r²SCAN run on ZrV5CN5 in P3m1 finished: density of states within about 0.4 eV of the Fermi level = 0.413 states/eV per atom